Compound & System & Functional & Remark & Total net spin on lanthanum atoms [electrons] & Total net spin on oxygen atoms [electrons] & Total net spin on yttrium atoms [electrons] \\
\hline
hexagonal La2O3 & Y-Y pair (Y_La–Y_La), charge state -1, total spin 1/2, approximate point group C1 & DD-PBE0 on HSE06 geometries & the defect's images may have set the spin's place & 0.47 & 0.48 & 0.05 \\